{"formula": "gas-phase reaction Al(CH3)3 + Si(OCH3)(OSiH3)3 → Al(OSi(OSiH3)3)(CH3)2 + C2H6", "case": "second reactant: a molecular model of a methoxy group; surface modeled: silica", "xc": "ωB97X-D3(BJ)", "interatomic distance for the second product's new C-C bond [Å]": 1.53, "C–C Mayer bond order (newly formed bond, second product)": 1.09, "Hirshfeld charge q(C) at the reaction site of product 2 [e]": -0.12}
{"formula": "copper dialuminide", "sg": "I4/mcm", "case": "complex formed by two interstitial carbon atoms, θ phase, 96-atom host supercell", "xc": "r²SCAN", "pair separation r(C–C) for the most stable structure identified [Å]": 3.21}
{"formula": "gaseous CF3CH2⁺", "case": "singlet, rearranged, cation of: 2,2,2-trifluoroethyl radical", "xc": "ωB97X-D3(BJ)", "R_C–C [Å]": 1.487, "minimum internuclear distance r_min(C–H) [Å]": 1.104, "minimum internuclear distance r_min(C–F) [Å]": 1.241}